First-principles data

## HgWO4 [C2/c]
r²SCAN results
formation energy: -1.71 eV/atom
observed: formation enthalpy = -937 kJ/mol, or -1.62 eV/atom (298 K)

## malayaite (CaSnSiO5)
GGA-PBE results
formation energy: -2.48 eV/atom

## In1 K1 S4 Zr1 [P2_1/m]
GGA-PBE results
formation energy: -1.21 eV/atom

## ordered MoMn2In0.5Al0.5 [R-3m]
r²SCAN results
formation energy: -0.03 eV/atom

## B2 Ba1 Cu1 O5 [C2]
r²SCAN results
formation energy: -2.41 eV/atom

## Ag2 Ba1 O4 [Fmmm]
r²SCAN results
formation energy: -0.99 eV/atom

## Tl2PS3 [P-1], no spin
r2SCAN+rVV10 results
formation energy: -0.49 eV/atom

## Bi1 Mn3 N3 Sr3 [Fmmm]
r²SCAN results
formation energy: -0.67 eV/atom

## Cl6 Rb1 Ta1 [F-43m]
r2SCAN+rVV10 results
formation energy: -1.87 eV/atom
observed: Cl6 Rb1 Ta1 (phase not stated): formation enthalpy = -1363.9 kJ/mol, or -1.767 eV/atom (single crystal, 298 K)

## Cu5 Eu1 Li3 [R-3m]
r²SCAN results
formation energy: -0.03 eV/atom

## LuFe3Co2 [P6/mmm]
r²SCAN results
formation energy: -0.14 eV/atom

## trigonal Te [P3_121]
r2SCAN+D4 results
formation energy: 0.00 eV/atom
observed: Te (amorphous): formation enthalpy = 2.7 kcal/mol (298 K, amorphous precipitate)